First-principles data

Q: What does HSE06+SOC give for CuPt-ordered InGaAs₂?
A: The undoped Seebeck coefficient (a, 300 K) is -422 μV/K, the undoped Seebeck coefficient (a, 600 K) is -241 μV/K, the undoped Seebeck coefficient (a, 900 K) is -166 μV/K, the undoped Seebeck coefficient (c, 300 K) is -615 μV/K, the undoped Seebeck coefficient (c, 600 K) is -302 μV/K and the undoped Seebeck coefficient (c, 900 K) is -189 μV/K.

Q: What does r²SCAN+rVV10 give for BaCaZnBi2 (Cmc21) (remark: may be too low, without LO-TO splitting)?
A: The highest phonon frequency is 220 cm-1.